MoWS4 (P-3m1) by LDA → formation enthalpy -1.1 eV atom⁻¹
Nb2KNaO6 (No. 146) by SevenNet-l3i5 (machine-learned potential) → formation enthalpy -2.4 eV atom⁻¹
Zn5Se4Te (No. 119) by PBE (remark: doubtful: it includes the strain energy of another functional's geometry) → formation enthalpy -0.6 eV atom⁻¹
Sn2CuPd (No. 58) by WC → formation enthalpy -0.3 eV atom⁻¹
LiNaSe2 (No. 156) by r2SCAN → formation enthalpy -1.0 eV atom⁻¹
Ta4NbC5 (R-3m) by r2SCAN → formation enthalpy -0.7 eV atom⁻¹
In4YN5 (No. 87) by PET-OMAD-S+D3(BJ) (machine-learned potential) → formation enthalpy -0.4 eV atom⁻¹
Sn2GeGa (No. 8) by PBE+D3 → formation enthalpy 0.1 eV atom⁻¹